Simulation summary

Compound; Symmetry; Functional; Remark; Result
GdMg7; Cmcm; PBE; -; "elastic shear modulus 18 GPa; modulus of elasticity 45 GPa"
F₆FeSc; #225; r2SCAN; -; net spin moment 0.00 Bohr magnetons per atom
BrCaCuO₂; #65; r2SCANh; -; formation enthalpy -1.69 eV atom⁻¹
Fe₂P₂Zn; #115; r2SCAN+rVV10; -; "ρ 5.00 g/cm³; energy relative to the most stable decomposition products 200 meV/atom; E_coh per atom 3.91 eV atom⁻¹; N(EF) 0.09 per eV per atom"
Mg₂Pd; #225; PBE; -; formation enthalpy -0.41 eV atom⁻¹
Ba₂FeO₆Sn; #107; r2SCAN; -; energy relative to the most stable decomposition products 57 meV/atom
La2AuO2F3; P-3m1; HSE06; -; "calculated lowest direct bandgap 4.13 eV; ρ 7.25 g/cm³"
AlCrO3; R-3; r2SCAN+rVV10; -; formation enthalpy -2.91 eV atom⁻¹
B₂OsTb; #62; PBE; 4f levels left out; calculated energy band gap 0.00 eV
Gd2Ni2Ga; Immm; r2SCAN; -; "maximum local magnetic moment 7.19 μ_B; μ0M 1.85 T; abs(P(EF)) 20 %; magnetic energy difference ΔE = E_other − EFM (lowest-energy other order) 8 meV per magnetic atom"
Au2BeInAl; P63mc; r2SCAN; -; "ρ 9.79 g/cm³; energy relative to the most stable decomposition products 99 meV/atom; E_coh per atom 3.52 eV atom⁻¹; N(EF) 0.32 per eV per atom"
BEL; #15; r2SCAN, harmonic; -; "r2SCAN wavenumber of the lowest Γ-point optical phonon (negative when imaginary) 56 cm^-1; highest Γ-point phonon frequency without LO-TO splitting (r2SCAN) 831 cm^-1; softest cell-doubling zone-boundary phonon in r2SCAN (imaginary frequencies given as negative) 32 cm^-1; frequency of the most unstable phonon mode from r2SCAN (negative, or 0 if all modes are stable) 0 cm^-1; phonon cutoff frequency from r2SCAN 908 cm^-1; average phonon frequency (r2SCAN) 407 cm^-1"
Ge₄La₂Mn; #38; r2SCAN; -; net spin moment 0.00 Bohr magnetons per atom
Ba₄HIO₈; #38; r2SCAN+rVV10; -; formation enthalpy -2.16 eV atom⁻¹
N₃YZn₃; #160; HSE06; -; V/N 12.3 A^3/atom
CuPdScY; #129; r2SCAN; -; "ρ 6.54 g/cm³; energy relative to the most stable decomposition products 36 meV/atom; E_coh per atom 4.59 eV atom⁻¹; N(EF) 0.71 per eV per atom"